Calculations on orthorhombic ZrMo₃S₈ in Pmm2 (+2.4% biaxial strain in the (010) plane) with PBE+D3(BJ) (remark: doubtful: the average over energy may be far from the value at the Fermi level itself, and can even change the other way) yield a DOS within ~0.4 eV of EF of 0.312 states/eV per atom.

Calculations on orthorhombic AuAg₉In₂ in Cmmm (-1.6% uniaxial strain along [100]) with DFT-r2SCAN yield a d_max from In to its first coordination shell of 3.011 Å and an average transverse strain of 0.499 %.